Simulation summary

Crystal  Symmetry  Method  Shear modulus [GPa]  Young's modulus E [GPa]
cubic F6 Fe1 K1 Li1 Tl1  F-43m  DFT (r2SCAN)  23  61
cubic Se4 Y3  Pm-3m  r2SCAN+rVV10  44  111